Computed values

[r2SCAN+rVV10 with HSE06 band edges] hexagonal MoTe2(0001) covered by orthorhombic AlGaN2(010) [wurtzite (10-10)]: valence band discontinuity ΔEv (positive if higher in AlGaN2) = -1.60 eV, conduction band discontinuity ΔEc (positive if higher in AlGaN2) = 1.58 eV